{"formula": "boron diffusion along the Σ9 (114)[11̄0] symmetric tilt grain boundary in bcc Mo", "xc": "RPBE", "remark": "the same calculation in r2SCAN missed its lab check", "energy of the segregated solute minus that at its most stable site in bulk Mo [eV]": -3.19}